DFT results

When TaInP2O8 [#12] is calculated with DFT-HSE06, the computed direct band gap is 3.933 eV and the median optical transition energy is 9.067 eV.

When a sheet of Pt3S2Te2Se2 (in-plane εxx = εyy = +1%) is calculated with PBE0@PBE, the computed direct band gap is 2.051 eV.

We ran DFT-r2SCAN on NaLiV2Se3S [C2/m] (+3% biaxial strain in the (001) plane, other dimensions held) and found that its computed direct band gap is 0.570 eV.

When He [#225] is calculated with optB86b-vdW, the computed direct band gap is 18.24 eV.